DFT results

Task: estimate the rev-vdW-DF2 result for the band of the O-H stretch of weakly hydrogen-bonded OH bonded to Si (the lower in wavenumber of 2 such; one mode per cell) at the reacting site before the step O-H* + Hf(MeCp)2Me(OMe) → O-Hf(MeCp)2(OMe)* + CH4 on α-cristobalite SiO2(101) with 4.9 single silanols per nm² (1.6 nm² cell) (remark: not checked against measurements).
Answer: per-cell infrared absorption intensity for light polarized normal to the surface 17 km/mol

Task: estimate the r2SCAN+rVV10 result for the band of the bend of SiH bonded to three C (2 modes per cell) at the reacting site before the step H* + H* → H2(g) (at an atom of a step's edge and the lower terrace's nearest (C-H and Si-H); with very narrow terraces) on H-covered 4H-SiC(0001) with bilayer steps (2.6 nm² cell) (remark: not checked against measurements; less sure, as it couples to atoms that were held).
Answer: per-cell infrared absorption intensity for light polarized normal to the surface 0.2 km/mol

Task: estimate the rev-vdW-DF2 result for the band of the rock of CH2 bonded to C and N (mixed with the rock of CH3 bonded to C; the higher in wavenumber of 2 such; one mode per cell) at the reacting site before the step O-H* + O-SiH2(NEt2)* → (O)2SiH2* + HNEt2 (earlier: SiH2(NEt2)2 binds at O-H and loses NEt2 as HNEt2) on OH-terminated amorphous InGaZnO4 (6.9 OH nm⁻²) (1.2 nm² cell) (remark: not checked against measurements; one small patch, and a learned potential made the glass).
Answer: per-cell infrared absorption intensity for light polarized normal to the surface 1.9 km/mol

Q: What does DFT (PBEsol) give for the band of the antisymmetric Hf-O stretch of O bonded to two Hf and Ru (mixed with the antisymmetric Hf-O stretch of O bonded to three Hf and Ru; Ru-C stretch of CH bonded to two C and Ru; one mode per cell) at the reacting site after the step O-H* + RuCp2 → O-Ru(C5H5)* + CpH on hydroxylated (-111) surface of monoclinic HfO2 with 2.3 terminal OH/nm² and 2.3 bridging OH/nm² (1.3 nm² cell) (remark: not checked against measurements; the product may have lower forms; less sure, as it couples to atoms that were held; rough, from few k-points)?
A: The I_IR per cell (in-plane, x + y) is 250 km/mol.

Task: estimate the rev-vdW-DF2 result for the band of the Mo-Cl stretch of Cl bonded to Mo (one mode per cell) at the reacting site after the step MoO2Cl2 → MoO2Cl* + Cl* on bare GaAs(110) surface (1.4 nm² cell) (remark: not checked against measurements; the product may have lower forms).
Answer: per-cell infrared absorption intensity for light polarized normal to the surface 38 km/mol

Task: estimate the DFT (PBEsol) result for the band of the antisymmetric Ru-C stretch of CH bonded to two C and Ru (the lower in wavenumber of 2 such; one mode per cell) at the reacting site after the step Ru(EtCp)2 → C14H17Ru* + H* (Ru(EtCp)2 dissociates at a C-H bond of an ethyl's CH3) on bare (111)-oriented Ir (1.0 nm² cell) (remark: not checked against measurements; the product may have lower forms).
Answer: per-cell infrared absorption intensity for light polarized normal to the surface 0.1 km/mol

Q: What does DFT (PBEsol) give for the band of the rock of SnH2 bonded to Ge (mixed with the torsion of SnH2 bonded to Ge; one mode per cell) at the reacting site after the step SnH4(g) → SnH3* + H* (at neighbouring atoms of two dimers in one row (bare Si and bare Ge)) on bare Si(001) slab with the (2×1) reconstruction (2.4 nm² cell) (remark: not checked against measurements; the product may have lower forms; rough, from few k-points)?
A: The I_IR per cell (in-plane, x + y) is 11 km/mol.

Task: estimate the r2SCAN+rVV10 result for the band of the rock of CH3 bonded to three Mo (the higher in wavenumber of 2 such; one mode per cell) at the reacting site after the step AlMe2(OiPr) → AlMe(OiPr)* + Me* on bare (110)-oriented Mo (1.1 nm² cell) (remark: not checked against measurements; the product may have lower forms).
Answer: per-cell infrared absorption intensity for light polarized normal to the surface 0.0 km/mol